First-principles data

ordered Mg$_{0.5}$Zn$_{0.5}$S (space group Pna2$_1$), temperature: 900, bands: hse06, carriers: holes, doping: 19
functional: phonons at Γ and the response to a field (r²SCAN+rVV10)
static permittivity, as AMSET was given it: 7.3
polar phonon's effective energy: 47 meV

Sr2Ag12Al5 (space group R-3m), (11-20) surface
functional: r2SCAN meta-GGA
surface energy: 0.9 J/m2

TiThO$_4$ (space group I4$_1$/amd)
functional: r2SCAN meta-GGA
lattice thermal conductivity along a at 300 K by the Boltzmann equation in r2SCAN: 8.47 W/(m K)
lattice thermal conductivity along b at 300 K by the Boltzmann equation in r2SCAN: 8.47 W/(m K)
lattice thermal conductivity along c at 300 K by the Boltzmann equation in r2SCAN: 10.27 W/(m K)
free path beyond which half of the heat is carried at 300 K by the Boltzmann equation in r2SCAN: 44.9 nm
mean lattice thermal conductivity with one isotope of each element at 300 K by the Boltzmann equation in r2SCAN: 9.08 W/(m K)
share of the heat-carrying phonons' scattering that is by four-phonon collisions at 300 K by the Boltzmann equation in r2SCAN: 5.0 %

CaPdIn (space group Pnma)
functional: r²SCAN, from the optical spectrum
plasma energy of the free electrons: 4.36 eV

Na$_2$SiO$_3$ (sodium metasilicate) (space group Cmc2$_1$)
functional: a photodiode's simulation (drift-diffusion, with HSE06's gap and AMSET on r²SCAN's bands)
quantum efficiency at 248 nm: 0.00 %

InBi$_3$Te$_6$ (space group R3m), (11$\bar{2}$0)-oriented surface
functional: r²SCAN+rVV10
surface energy: 0.5 J/m2

HP3-silicon disulfide
functional: r2SCAN meta-GGA
electronic permittivity by r2SCAN: 4.99

InBa$_4$SbO$_8$ (space group Cmmm)
functional: r2SCAN meta-GGA
net magnetic moment: 0.0 μB/atom

HgAg$_3$I$_3$ (space group C2/m)
functional: r²SCAN+rVV10
formation energy: -0.2 eV/atom

ZnInAlO4 (space group Cmcm)
functional: r2SCAN meta-GGA
calculated band gap: 2.2 eV

InPd$_2$Se$_3$ (space group P$\bar{3}$m1)
functional: r²SCAN+rVV10
bulk modulus: 65 GPa

CaPd4Ge2 (space group P42/mnm)
functional: isotropic Eliashberg theory in r²SCAN
superconducting temperature by isotropic Eliashberg theory in r2SCAN, with any correction for spin-orbit coupling: 0.4 K

Ni$_4$ScP$_3$ (space group Pnma)
functional: r2SCAN meta-GGA
shear modulus: 81 GPa
Young's modulus: 208 GPa

Ga$_2$Co$_5$Mn (space group I4/mmm)
functional: r2SCAN meta-GGA
remark: the magnetic order is undecided
largest atomic moment: 3.26 μB
magnetisation: 1.31 T
size of the spin polarisation at Fermi level: 40 %
lead of parallel spins over the best other order: 4 meV per magnetic atom

pyroxene LiGe$_2$VO$_6$
functional: r2SCAN meta-GGA
bulk modulus: 104 GPa

BiBa$_2$Sb$_2$ (space group Immm), temperature: 700
functional: PET-MAD corrected by r²SCAN+rVV10, by classical dynamics
mean linear thermal expansion from 300 K to 700 K in dynamics under a potential corrected by DFT: 19.6 10⁻⁶/K